compound  space group  functional  remark  highest Γ-point phonon frequency [1/cm]
La2CrCu3P4  P-4m2  MACE-MPA-0 (machine-learned potential)  without LO-TO splitting  265